r²SCAN predicts that Na$_{2}$ZnSn$_{5}$ intermetallic in Cc has a net spin moment of 0.00 μB/atom.
r2SCAN+U predicts that CuPd$_{4}$O$_{5}$ (copper palladium oxide) in P4$_{2}$/m (remark: the magnetic order is undecided) has a maximum local magnetic moment of 0.62 Bohr magnetons, a net magnetization of 0.09 T, a Fermi-level spin polarization magnitude of 52 % and an energy change from FM to the most stable non-FM ordering of -1.1 meV per magnetic atom.